## ZrSSe (S-Zr-Se from the top) on SnSe<sub>2</sub> in the AbC BcA stacking, stacking sequence read from the bottom up, capital letters denote anions, lattice-matched by strain
rev-vdW-DF2 results
remark: not checked against measurements; sensitive to the choice of valence shells
stacking energy relative to AbC AbC: 20.74 meV per unit cell
interlayer gap Δz between the interfacial atomic planes: 3.084 Å